{"formula": "cubic WO3", "case": "+1.5% biaxial (001) strain at constant perpendicular cell length", "xc": "DFT-PBEsol", "remark": "without LO-TO splitting", "highest zone-center phonon frequency [cm-1]": 561}
{"formula": "InGaN2", "sg": "Pmc21", "case": "+1.5% uniaxial strain along [010], other dimensions held", "xc": "PET-MAD-S 1.6 (machine-learned potential)", "remark": "without LO-TO splitting", "highest zone-center phonon frequency [cm-1]": 646}